DFT results

- CuAu-I ordered In0.5Ga0.5As in No. 115, Be_Ga, chemically ordered alloy, most stable configuration at every charge state: HSE (remark: not checked against measurements) lowest eigenvalue of the elastic dipole tensor in charge state -1, with the Fermi level at the VBM (positive for lattice expansion) -6.7 eV, middle eigenvalue of the elastic dipole tensor, charge state -1, EF at the valence band maximum (positive for lattice expansion) -6.7 eV, largest eigenvalue of the defect force-dipole tensor at charge -1, with the Fermi level at the valence band edge (positive when the defect expands the lattice) -4.0 eV
- low quartz (silicon(IV) oxide), nearest-neighbor Vac_O–Vac_Si pair, lowest-energy structure taken separately for each charge: HSE (remark: depends on the cell's size; not checked against measurements) lowest eigenvalue of the elastic dipole tensor in charge state -2, with the Fermi level at the VBM (positive for lattice expansion) -40.4 eV, middle eigenvalue of the elastic dipole tensor, charge state -2, EF at the valence band maximum (positive for lattice expansion) -22.4 eV, largest eigenvalue of the defect force-dipole tensor at charge -2, with the Fermi level at the valence band edge (positive when the defect expands the lattice) 3.5 eV
- rhombohedral LaAlO3 in R-3c, Sr on La's site, in its lowest form at each charge: HSE (remark: rough, as the host's stress is far from linear; the supercell may bias an open shell's anisotropy; not checked against measurements) lowest eigenvalue of the elastic dipole tensor in charge state +1, with the Fermi level at the VBM (positive for lattice expansion) -2.1 eV, middle eigenvalue of the elastic dipole tensor, charge state +1, EF at the valence band maximum (positive for lattice expansion) 1.3 eV, largest eigenvalue of the defect force-dipole tensor at charge +1, with the Fermi level at the valence band edge (positive when the defect expands the lattice) 5.9 eV
- rutile SnO2 in P42/mnm, Ca on Sn's site, in its lowest form at each charge: r²SCAN (remark: not checked against measurements) lowest eigenvalue of the elastic dipole tensor in charge state -2, with the Fermi level at the VBM (positive for lattice expansion) 11.0 eV, middle eigenvalue of the elastic dipole tensor, charge state -2, EF at the valence band maximum (positive for lattice expansion) 17.4 eV, largest eigenvalue of the defect force-dipole tensor at charge -2, with the Fermi level at the valence band edge (positive when the defect expands the lattice) 19.4 eV
- zinc-blende GaSb in F-43m, vacancy of Ga, in its lowest form at each charge: r²SCAN (remark: not checked against measurements) lowest eigenvalue of the elastic dipole tensor in charge state -2, with the Fermi level at the VBM (positive for lattice expansion) -11.8 eV, middle eigenvalue of the elastic dipole tensor, charge state -2, EF at the valence band maximum (positive for lattice expansion) -5.2 eV, largest eigenvalue of the defect force-dipole tensor at charge -2, with the Fermi level at the valence band edge (positive when the defect expands the lattice) -5.2 eV
- HfZrO4 in Pc, La on Zr's site next to a vacancy of O, an ordered alloy, in its lowest form at each charge: HSE (remark: not checked against measurements) lowest eigenvalue of the elastic dipole tensor in charge state -1, with the Fermi level at the VBM (positive for lattice expansion) 8.2 eV, middle eigenvalue of the elastic dipole tensor, charge state -1, EF at the valence band maximum (positive for lattice expansion) 14.0 eV, largest eigenvalue of the defect force-dipole tensor at charge -1, with the Fermi level at the valence band edge (positive when the defect expands the lattice) 16.5 eV
- zinc-blende CdTe in F-43m, interstitial Cu, in the lowest form on its migration path: r²SCAN (remark: a rival form or path lies close; not checked against measurements) lowest eigenvalue of the elastic dipole tensor in charge state +1, with the Fermi level at the VBM (positive for lattice expansion) 2.4 eV, middle eigenvalue of the elastic dipole tensor, charge state +1, EF at the valence band maximum (positive for lattice expansion) 2.4 eV, largest eigenvalue of the defect force-dipole tensor at charge +1, with the Fermi level at the valence band edge (positive when the defect expands the lattice) 4.8 eV
- baddeleyite-type hafnium(IV) oxide, nearest-neighbor Sr_Hf–F_i pair, lowest-energy structure taken separately for each charge: HSE (remark: not checked against measurements) lowest eigenvalue of the elastic dipole tensor in charge state -3, with the Fermi level at the VBM (positive for lattice expansion) 17.8 eV, middle eigenvalue of the elastic dipole tensor, charge state -3, EF at the valence band maximum (positive for lattice expansion) 19.2 eV, largest eigenvalue of the defect force-dipole tensor at charge -3, with the Fermi level at the valence band edge (positive when the defect expands the lattice) 30.5 eV
- zinc-blende gallium monophosphide in No. 216, Pd_Ga, lowest-energy structure taken separately for each charge: DD-r2SCAN (remark: not checked against measurements) lowest eigenvalue of the elastic dipole tensor in charge state -2, with the Fermi level at the VBM (positive for lattice expansion) -5.0 eV, middle eigenvalue of the elastic dipole tensor, charge state -2, EF at the valence band maximum (positive for lattice expansion) 2.2 eV, largest eigenvalue of the defect force-dipole tensor at charge -2, with the Fermi level at the valence band edge (positive when the defect expands the lattice) 2.2 eV
- wurtzite GaN in P63mc, Fe on Ga's site next to Li on Ga's site, in its lowest form at each charge: DD-r2SCAN (remark: not checked against measurements) lowest eigenvalue of the elastic dipole tensor in charge state -2, with the Fermi level at the VBM (positive for lattice expansion) 2.3 eV, middle eigenvalue of the elastic dipole tensor, charge state -2, EF at the valence band maximum (positive for lattice expansion) 2.8 eV, largest eigenvalue of the defect force-dipole tensor at charge -2, with the Fermi level at the valence band edge (positive when the defect expands the lattice) 5.9 eV
- bixbyite yttrium sesquioxide, nearest-neighbor F_O–Si_Y pair, lowest-energy structure taken separately for each charge: DD-r2SCAN (remark: not checked against measurements) lowest eigenvalue of the elastic dipole tensor in charge state +2, with the Fermi level at the VBM (positive for lattice expansion) -13.8 eV, middle eigenvalue of the elastic dipole tensor, charge state +2, EF at the valence band maximum (positive for lattice expansion) -11.8 eV, largest eigenvalue of the defect force-dipole tensor at charge +2, with the Fermi level at the valence band edge (positive when the defect expands the lattice) -8.7 eV
- zinc-blende ZnSe in F-43m, Cu on Zn's site, in its lowest form at each charge: HSE (remark: not checked against measurements) lowest eigenvalue of the elastic dipole tensor in charge state 0 (positive for lattice expansion) -3.4 eV, second-largest principal component of the elastic dipole tensor for charge state 0 (positive if the defect expands the lattice) -0.3 eV, highest principal component of the elastic dipole tensor, P_max (charge state 0, positive for expansion of the host) -0.3 eV